First-principles data

Calculations on a C atom (in C8H21HfN2O; bonded to 3 H and C; one of 4 alike) of the adsorbed product of the step O-Hf(NEt2)3* + H2O → O-Hf(NEt2)2(OH)* + HNEt2 (earlier: Hf(NEt2)4 binds at O-H and loses NEt2 as HNEt2) on hydroxylated m-HfO2(-111) with terminal and bridging OH coverages of 2.3 and 2.3 nm⁻² (adsorbed at an areal density of 0.76/nm²) with HSE06 ΔSCF on r²SCAN+rVV10 geometries (remark: its lab check passed, but had no case like this; the product may have lower forms) yield an E_B(C 1s) (adsorbate-free surface E_vac = 0, calibrated to one experimental line) of 289.73 eV.
Calculations on a C atom (in C6H18N3O3Sn; bonded to 2 H, N and O) of the adsorbed product of the step O-Sn(NMe2)3* + O3 → O-Sn(NMe2)2(NMeCH2-OOOH)* (earlier: Sn(NMe2)4 binds at O-H and loses NMe2 as HNMe2) on α-cristobalite SiO2(101) with 4.9 single silanols per nm² (coverage 0.61 per nm²) with HSE06 ΔSCF on r²SCAN+rVV10 geometries (remark: its lab check passed, but had no case like this; the product may have lower forms) yield an E_B(C 1s) (adsorbate-free surface E_vac = 0, calibrated to one experimental line) of 293.29 eV.
Calculations on a C atom (in C9H21O3Ti; bonded to 3 H and C; one of 6 alike) of the adsorbed product of the step O-H* + Ti(OiPr)4 → O-Ti(OiPr)3* + iPrOH on hydroxylated α-Al2O3(0001) slab carrying 15.3 bridging OH groups per square nanometer of surface (adsorbed at an areal density of 0.73/nm²) with r²SCAN ΔSCF on r²SCAN+rVV10 geometries (remark: its lab check passed, but had no case like this; the product may have lower forms) yield an E_B(C 1s) (adsorbate-free surface E_vac = 0, calibrated to one experimental line) of 289.00 eV.
Calculations on a C atom (in C7H20NSi, which has no bond to the surface; bonded to 3 H and Si; C-Si 1.87 Å) of reacted SiMe3(NEt2) (turned into C7H20NSi (with H from the slab, with no bond to the surface)) on Ru(0001) slab with H adatoms in threefold fcc sites at full monolayer coverage (adsorbed at an areal density of 0.99/nm²) with r²SCAN ΔSCF on r²SCAN+rVV10 geometries (remark: its lab check passed, but had no case like this; other products may be lower; a charge-transfer final state, so the main line may lie higher) yield a C 1s core-level binding energy relative to E_F (calibrated against one experimental peak) of 286.28 eV.
Calculations on a C atom (in C8H24N4Ta; bonded to 3 H and N; one of 8 alike) of reacted Ta(NMe2)5 (split into C8H24N4Ta (on Mo and O) and C2H6N (on Mo)) on Mo(110) surface with a 1/2 ML (2×1) oxygen overlayer in threefold sites (adsorbed at an areal density of 0.89/nm²) with PBEsol ΔSCF on r²SCAN+rVV10 geometries (remark: its lab check passed, but had no case like this; other products may be lower) yield a C 1s core-level binding energy relative to E_F (calibrated against one experimental peak) of 285.39 eV.
With r²SCAN ΔSCF on r²SCAN+rVV10 geometries, we obtain for a C atom (bonded to 2 C and O) of intact adsorbed hexafluoroacetylacetone (enol) on bare Si(100), with buckled dimers (p(2×2)) (coverage 0.85 per nm²) (remark: its lab check passed, but had no case like this; less sure, as electrons probably drifted into a level that the hole pulls down) an E_B(C 1s) (adsorbate-free surface E_vac = 0, calibrated to one experimental line) of 291.70 eV.